formula, symmetry, system, theory, remark, result
an extra Li atom in amorphous Ta50Si20N30, -, "relaxed from the largest voids, mean over sites", RPBE on r2SCAN geometries, the same calculation in r2SCAN missed its lab check; a learned potential made the glass; single hops understate the barrier to diffusion, "migration barrier of the lowest-energy single hop, relative to its starting site 1.06 eV; solution energy at the saddle point of the lowest-barrier hop, relative to bulk Li 1.09 eV"
GaP, -, "W on the Ga site (WGa), N↑ − N↓ equivalent to 2 μB at q = +1 and 1 μB at q = 0", HISS, this method missed its lab check, (0/+) level relative to the valence band maximum 1.26 eV; (0/+) level's depth below the conduction band minimum 1.28 eV
monoclinic Ga2O3, -, "Pt on the Ga site (PtGa), Ga site, CN = 6 (O), d_avg = 2.00 Å, M = 1 μB (q = 0), 0 μB (q = -1)", HSE06 hybrid DFT, a lower electronic state was found; the host also self-traps holes; such values missed their lab check, PL band width W(0 K) for hole capture by the -1 state 0.56 eV
"aqueous conversion of [W(OH)3(H2O)3]⁺ (distorted octahedral, triplet) to [W(OH)3(H2O)2]⁺ (trigonal bipyramidal, triplet)", -, atom balance closed with H2O(liq), r2SCAN-D4/SMD//B3LYP-D4 with no outer waters, not checked against measurements, ΔG°(25 °C) 6.6 kJ/mol
t-phase (P42/nmc) Hf0.5Zr0.5O2 with Sc dopants on 6.25% of cation sites and both compensating (1.56%) and uncompensated (1.56%) vacancies on the O sublattice, -, "no applied stress, one SQS realization with cell contents Hf15Zr15Sc2O62", r2SCAN+rVV10, this method missed its lab check; linear only in small fields, "average clamped static dielectric constant 43.4; minimum principal static dielectric constant (clamped, constant strain) 19.7; intermediate principal component of the static permittivity tensor (clamped) 45.8; largest principal static dielectric constant at fixed strain 64.8"
amorphous oxide with a metal composition of In:Ga:Zn = 2:1:3, -, "In atom (neighbours O at 2.08, 2.15, 2.23 and 2.43 Å; H at 2.02 Å; nearest metal Zn at 3.04 Å; 2.02 Å from the defect) at an O vacancy holding one H (charge 0; as H on metal; the missing O was bonded to 2 In and 1 Zn; nearest metals Zn at 1.8 Å, In at 2.1 Å, In at 2.3 Å, In at 3.4 Å and Zn at 3.4 Å)", LAK on r2SCAN geometries, a learned potential made the glass; it may ionize in a larger cell; this form is never the stable one in HSE06, s-projected atomic spin population (PAW sphere) 0.056 electrons; p spin population ρp inside the atom's PAW sphere 0.041 electrons; local d spin magnetization in the PAW sphere 0.007 electrons
gas-phase electron-impact dissociative ionization e + RhO(OH) → Rh(OH)⁺ + O + 2e, -, -, CCSD(T)//ωB97X-D3(BJ), not checked against measurements; a large triples correction; a ground state's spin is unsure, thermochemical threshold at 0 K 12.71 eV
splitting of adsorbed SiH2OH into adsorbed SiHOH and one hydrogen adatom on the silicon-terminated (10-11) plane of hexagonal MoSi2, -, -, harmonic transition-state theory on rev-vdW-DF2, this method missed its lab check on barriers; no saddle was found on the path, "300 °C reverse rate constant per site at unit coverages, log10(k/s⁻¹) 8.6"
electron-induced heterolytic dissociation GaF3(C2H4) → GaF3⁻ + C2H4⁺ in the gas phase, -, -, ωB97M-V//ωB97X-D3(BJ), not checked against measurements, thermochemical threshold at 0 K 9.10 eV
dissociation step *Al(CH3)2F → *Al(CH3)F + *CH3 on the (0001) facet of Ru, -, -, harmonic transition-state theory on r2SCAN+rVV10//rev-vdW-DF2, "the same calculation in rev-vdW-DF2 missed its lab check on barriers; no saddle, as the path falls straight to the products; a reactant or product has no intact minimum", "300 °C reverse rate constant per site at unit coverages, log10(k/s⁻¹) 10.5"
the aqueous cleavage of the Si-N bond of Si(NH2)3-NHSiH3 (a cluster model of silicon nitride) by water (helped by H3PO4), -, "3 further explicit waters, etchant at 1 mol/L, associative path", B3LYP-D4/C-PCM, "this method missed its lab check; probably overstates the barrier, as another protonated group would leave first; ωB97M-V's Si-N barriers are far below those from measured etch rates", Gibbs energy change at 25 °C on going from the structure at the foot of the ωB97M-V barrier to the one at its top 69.4 kJ/mol
4H-SiC, P63mc, "F on C's site next to interstitial N, 4H polytype, charge +1, spin 1/2, on the hexagonal site of C, about Cs symmetry, nucleus: Si with 1 N at 1.78 Å and 3 C at 1.86 to 1.87 Å, 1.78 Å from the atom with the most spin", DD-PBE0 on HSE06 geometries, "a lower, rearranged state exists", net spin within the atom's Voronoi cell 0.003 electrons
gas-phase reaction GaMeF2 → GaMeF + F, -, -, a collision-limit estimate on r2SCAN-D4//PBE0-D3(BJ), not checked against measurements, log₁₀ of the upper-bound high-pressure-limit rate coefficient in s⁻¹ at 200 °C -40.9; log₁₀ of the upper-bound high-pressure-limit rate coefficient in s⁻¹ at 300 °C -30.8; log₁₀ of the upper-bound high-pressure-limit rate coefficient in s⁻¹ at 400 °C -23.6
Si-terminated IrSi(011) with adsorbed cyclo[CH2CH2CH2CH2CH2] (axes b < a < c), -, -, r2SCAN+rVV10//rev-vdW-DF2, the same calculation in rev-vdW-DF2 missed its lab check, binding energy to the surface (negative if bound) -0.56 eV; formation energy with CH4(g) and H2(g) as reference states 3.36 eV
amorphous SiO2 surface with 4.1 fluorine atoms per square nanometer, -, "etch step (*O)2SiF2 + HCl(g) → (*O)SiClF2 + *OH (HCl breaking the Si-O back bond), cleavage of the 1.61 Å bond of the Si initially coordinated by F at 1.56 and 1.58 Å and O at 1.60 and 1.61 Å, cell area 1.45 nm²", r2SCAN+rVV10, "this method missed its lab check on barriers; one patch of a glass that a learned potential made; one site of one small amorphous model; the surface is metastable, as it has a lower form", intrinsic activation barrier (referenced to the adsorbed reactants) 1.44 eV; ETS (relative to separated reactants) 1.16 eV; back-reaction barrier 0.93 eV; overall energy barrier (largest rise from any state to a later one) 1.44 eV
gas-phase ion-pair formation e⁻ + tBuCl → tBu⁺ + Cl⁻ + e⁻, -, parent molecule: tert-butyl chloride, PBE0-D3(BJ)//ωB97X-D3(BJ), not checked against measurements, thermochemical threshold at 0 K 6.69 eV
"fluorinated (111) surface of bixbyite In2O3 with 3.4 bridging F atoms per nm², following adsorption of 1.1 HF per nm²", -, "reaction HF(g) → HF(surface, split or whole), simulation cell with a 1.78 nm² cross-section parallel to the surface", HSE06//r2SCAN+rVV10, "not checked against measurements; a rebuilt layer, which a real surface needn't reach", "coverage-averaged reaction energy, 0 → this coverage -1.00 eV; avg. reaction energy, initial coverage 0.6 nm⁻², final coverage as stated -1.00 eV"
the gas-phase ion-pair formation e⁻ + Ga(OSiH3) → Ga⁺ + SiH3O⁻ + e⁻, -, -, ωB97M-V//ωB97X-D3(BJ), not checked against measurements, thermochemical threshold at 0 K 7.73 eV
amorphous hydrogenated silicon carbide (a-SiC:H) containing 42 at.% hydrogen (Si40C44H60 model), -, one CO molecule, transition-state theory on PBE0-D3(BJ) on r2SCAN+rVV10 geometries, "not checked against measurements; the glass is a bond-switching model; for the intact gas, which may also react with the glass; uncertain by an order of magnitude or more; a real film may be far more permeable; in some cells a lower path may be missing", "log10 permeability in mol/(m s Pa) at 25 °C (dilute-gas limit, median of 5 cells) -44.5; log10 permeability in mol/(m s Pa) at 200 °C (dilute-gas limit, median of 5 cells) -33.8; log10 permeability in mol/(m s Pa) at 400 °C (dilute-gas limit, median of 5 cells) -28.4"
pristine TiN(100), -, "reaction [C4H7O]* + Mo(NtBu)2(NMe2)2 → NMe2* + [C4H7O]Mo(NtBu)2(NMe2)* (Mo(NtBu)2(NMe2)2 = bis(tert-butylimido)bis(dimethylamido)molybdenum) at a full inhibitor layer of butanal (bound by butanal → C4H7O* + ½ H2; 5.6 per nm²), cell footprint 1.78 nm²", r2SCAN+rVV10, "not checked against measurements; from a constrained structure, not a true saddle; its electronic state is in doubt", ΔE‡ (from the adsorbed state) 5.72 eV
methylated silica glass (SiCOH) with equal numbers of methyl groups and Si atoms (simulation cell Si22C22O33H66), -, "one CO2 molecule, at rest in the lowest-energy site of one cell, centered 1.25 Å from the nearest atom of the pristine glass, shortest contact O–H 2.53 Å", r2SCAN+rVV10, the glass is a bond-switching model, overall charge on the molecule by Bader partitioning -0.03 e; max. bond length (molecule) 1.169 Å; Δr_max of the host atoms 3.16 Å; strain energy stored in the glass 0.08 eV
HfSiO4, I41/amd, "Zn on Hf's site, in its lowest form at each charge", r2SCAN meta-GGA, not checked against measurements, "algebraically smallest eigenvalue of Pij, the elastic dipole tensor, in the 0 charge state (positive if the crystal expands) -3.4 eV; intermediate eigenvalue of the elastic dipole tensor in charge state 0 (positive for lattice expansion) 4.9 eV; largest principal value of the elastic dipole tensor in charge state 0 (positive for lattice expansion) 10.4 eV"
SiO2 on the polar planes of GaN, -, Ga atom (bonded to 4 N at 1.94 to 1.97 Å; 3.0 Å from the defect's centre; 5.9 Å into the GaN from the interface at the Ga face (0001) of GaN) at interstitial H (charge +1; 4.7 Å into the GaN from the interface at the Ga face (0001) of GaN) in a stack, PBEsol ΔSCF on HSE06 geometries, atoms' shifts narrowly missed their lab check; one small model of the interface, Ga 2p binding energy minus its average over interior sites of the GaN without the defect 0.36 eV; Ga 2p initial-state shift with respect to the average binding energy in the interior of the GaN without the defect 0.38 eV; core-hole relaxation part of the Ga 2p chemical shift with respect to the mean line inside the defect-free GaN -0.02 eV
reaction Al(MeCp)* → Al* + (MeCp)* on Al/Sc-terminated Al3Sc(111), -, -, harmonic transition-state theory on optB88-vdW//rev-vdW-DF2, the same calculation in rev-vdW-DF2 missed its lab check on barriers; DFT didn't follow the whole path, "log10 kf(200 °C) in s⁻¹ 8.6; log10 kf(300 °C) in s⁻¹ 9.1; log10 kf(400 °C) in s⁻¹ 9.5; 300 °C reverse rate constant per site at unit coverages, log10(k/s⁻¹) 5.8; log₁₀ of the surface reaction probability per collision from the gas phase at 300 °C 0.0"